First-principles data

Within HSE06 + spin-orbit coupling, hole transport in Sb4SiTe7 in #164 is found to have a maximum PF/τ at room temperature of 19 ×10¹⁰ W/(m K² s), a maximum PF/τ at 600 K of 34 ×10¹⁰ W/(m K² s) and a maximum PF/τ at 900 K of 42 ×10¹⁰ W/(m K² s).
Within r2SCAN, LiAuSn in #194 is found to have a spectral width of the indefinite-permittivity range of 0.00 eV.
Within r2SCAN, LaIr2B2 in #70 is found to have an electric field gradient V_zz at Ir of 23.4 ×10²¹ V/m² and an EFG asymmetry parameter η at the Ir site of 0.56.
As on Se's site in Rb2Pd3Se4 in Fddd was studied in DD-RSH-CAM, where its (0/−1) thermodynamic transition level above the valence band edge equals 0.85 eV and its (0/−1) thermodynamic transition level below the conduction band edge equals 1.21 eV.